Calculated properties

formula & space group & method & remark & E$_f$ [eV per atom] & measured \\
\hline
CsKH$_2$S$_2$ & Pm & PET-OMat-S (machine-learned potential) & - & -0.79 & - \\
ZrRhAu$_2$ & P4/mmm & BEEF-vdW & - & -0.41 & - \\
ZrSe & Cmcm & RPA@r2SCAN & doubtful: it includes the strain energy of another functional's geometry & -1.47 & - \\
BeAg2GeO4 & I-4 & MACE-MPA-0 (machine-learned potential) & - & -1.45 & - \\
Sn$_2$OBr$_2$ & C2/m & mBEEF & doubtful: it includes the strain energy of another functional's geometry & -1.05 & - \\
KYLuF7 & Amm2 & WC & doubtful: it includes the strain energy of another functional's geometry & -3.90 & - \\
TiMoN$_2$ & P312 & r2SCAN-L & - & -1.11 & - \\
Hf2TiNbGe2 & P-4m2 & DFT-r2SCAN & - & -0.73 & - \\
AuCu3 & Pmm2 & DFT-HSE06 & doubtful: it includes the strain energy of another functional's geometry & -0.01 & AuCu3 (phase not stated): formation enthalpy = -27.5 kJ/mol (298 K) \\
PtAg$_5$ & P-6m2 & r2SCAN-L & - & -0.02 & - \\
In3Al2NSb4 & Imm2 & rMS-RPBEl & doubtful: it includes the strain energy of another functional's geometry & -0.08 & - \\
Hg$_3$NI$_3$ & Pm & LAK & doubtful: it includes the strain energy of another functional's geometry & 0.13 & - \\
Pd$_3$Sn & Pmmn & DFT-PBEsol & - & -0.52 & - \\
IrPt$_3$ & Pmmm & RPA@r2SCAN & - & 0.03 & - \\
MgLa$_4$Al & P4/mmm & DFT-HSE06 & doubtful: it includes the strain energy of another functional's geometry & -0.17 & - \\
Hf2SSe2Te & P3m1 & DFT (LDA) & - & -1.29 & - \\